DFT results

a slab model of the monoclinic Hf₀.₅Zr₀.₅O₂ (1̄11) surface (P21/c, free-standing, 6 cation layers) (Hf and Zr in alternate planes, bare, doped with 1 La for Hf and 1 interstitial H per 44 Å² cell, dopants in the second cation layer) was studied in r2SCAN+rVV10 (remark: not checked against measurements), where its solution energy with chemical potentials set by H₂O, hexagonal La₂O₃ and monoclinic HfO₂ equals 0.795 eV per La and its change in E_vac(dopant side) − E_vac(far side) due to doping equals 0.58 eV.